We ran optB88-vdW on MgCdZn2O4 (Pm, No. 6) and found that its CBM effective mass is 0.18 m₀. We ran DFT-LDA on a sheet of CdI2 (-2% biaxial strain in its plane) and found that its CBM effective mass is 0.41 m₀. We ran PBE+D3(BJ) on SiO2 (C2, No. 5) and found that its CBM effective mass is 0.58 m₀. As measured, SiO2 (amorphous) has an electron mass of 0.5 m_e (film, tunnelling effective mass, thermally grown thin oxide, Fowler-Nordheim tunnelling). We ran GGA-PBEsol on K3Li3PAs (R3m) and found that its CBM effective mass is 0.20 m₀. We ran MS2 on HfSnO4 (I41/a) and found that its CBM effective mass is 0.37 m₀. We ran GGA-PBEsol on Mg4GeHfO8 (P3m1, No. 156) and found that its CBM effective mass is 0.42 m₀. We ran r²SCAN on BaSr2Hf3O9 (P4/mmm, No. 123) and found that its CBM effective mass is 0.49 m₀. When LaSc2S4Br (P4/mmm) (+4.5% shear strain between [001] and [100]) is calculated with r²SCAN, the CBM effective mass is 0.74 m₀.